Hf₇ZrFe₂Ni₂As₄ [Cm]; HSE06 (remark: doubtful: it includes the strain energy of another functional's geometry); formation energy: -0.65 eV per atom
Fe3SnGe, (10-11) film, about 8 Å thick (on the ordered crystal's own axes), with Ru for the outermost Fe; BLYP; density of states within about 0.2 eV of the Fermi level: 0.689 states/eV per atom; spin polarisation near the Fermi level: 0.24 %; largest spin moment on one atom: 2.012 μB
Mg₂RuGa [P6₃/mmc]; PBEsol; formation energy: -0.17 eV per atom
Fe₂P₂O₇ (iron(II) pyrophosphate), (010) slab, about 12 Å thick, with Co for the outermost Fe; HSE06 (remark: doubtful: this k-mesh is coarse for a metal); ionization potential: 5.56 eV